Simulation summary

Q: What does SCAN give for PbSi4CGe4 (Cm) (remark: doubtful)?
A: The N(E) within ~0.2 eV of EF is 0.061 states/eV per atom.

Task: estimate the DFT (LDA) result for TiVGe4 (F222) (uniaxially strained by +3% along [010]).
Answer: N(E) within ~0.2 eV of EF 0.490 states/eV per atom

Task: estimate the r2SCAN+D3(BJ) result for SbP2 (P21/m).
Answer: N(E) within ~0.2 eV of EF 0.359 states/eV per atom

Task: estimate the DFT-PBE result for InBAsSb (Pmm2).
Answer: N(E) within ~0.2 eV of EF 0.482 states/eV per atom and ⟨vF⟩ 6.569 10⁵ m/s

Q: What does WC give for Co6PtNi (P-6m2)?
A: The N(E) within ~0.2 eV of EF is 0.691 states/eV per atom, the spin polarization P close to the Fermi level is -49.80 % and the largest on-site spin moment is 1.730 μB.

Task: estimate the revPBE result for Cu2TlTe2 (I4/mmm) (using the Cu2TlSe2 cell parameters).
Answer: N(E) within ~0.2 eV of EF 0.407 states/eV per atom

Task: estimate the DFT (LDA) result for TiAs (P63/mmc) (-2% biaxial strain in the (0001) plane).
Answer: N(E) within ~0.2 eV of EF 0.443 states/eV per atom

Task: estimate the DFT-PBEsol result for a 2D slab of TaS2 (in-plane εxx = εyy = +1.2%).
Answer: N(E) within ~0.2 eV of EF 0.746 states/eV per atom, E(ε) − E(0) 4.454 meV atom⁻¹ and mean in-plane 2D stress (positive = tensile) 1.885 N/m

Task: estimate the DFT-PBEsol result for AgCu2Al (F-43m).
Answer: N(E) within ~0.2 eV of EF 0.263 states/eV per atom and ⟨vF⟩ 12.50 10⁵ m/s

Task: estimate the DFT-PBE result for TiMoN2 (P-6m2).
Answer: N(E) within ~0.2 eV of EF 0.342 states/eV per atom and ⟨vF⟩ 2.084 10⁵ m/s

Task: estimate the PBE+D3 result for InGaAsSb (P3m1) ((0001) in-plane biaxial strain of -3.6%).
Answer: N(E) within ~0.2 eV of EF 0.174 states/eV per atom and ⟨vF⟩ 3.640 10⁵ m/s

Q: What does DFT-r2SCAN give for W3Al5 (Pmmm) (using the Ta3Al5 cell parameters)?
A: The N(E) within ~0.2 eV of EF is 0.658 states/eV per atom.

Task: estimate the DFT-PBEsol result for siderite (FeCO3) ((11-20) in-plane biaxial strain of +2%).
Answer: N(E) within ~0.2 eV of EF 0.850 states/eV per atom, spin polarization P close to the Fermi level -100 %, largest on-site spin moment 3.366 μB, E(ε) − E(0) 3.681 meV atom⁻¹ and mean in-plane stress σ∥ (positive = tensile) 3.160 GPa
Experimentally, unstrained FeCO3 (calcite type, R-3c) has an ordered moment of 5 μB (for Fe, neutron diffraction).

Q: What does DFT-PBE give for SiIn (P63mc)?
A: The N(E) within ~0.2 eV of EF is 0.517 states/eV per atom, the ⟨vF⟩ is 7.273 10⁵ m/s and the ΔE (vs. I-4m2 phase) is 54.21 meV atom⁻¹.

Task: estimate the DFT (LDA) result for HfNbC2 (R-3m) (using the HfWC2 cell parameters).
Answer: N(E) within ~0.2 eV of EF 0.304 states/eV per atom and ⟨vF⟩ 6.490 10⁵ m/s

Task: estimate the PW91 result for SnZnTe2 (R-3m) (pressure: 3 GPa).
Answer: N(E) within ~0.2 eV of EF 0.320 states/eV per atom and ⟨vF⟩ 8.443 10⁵ m/s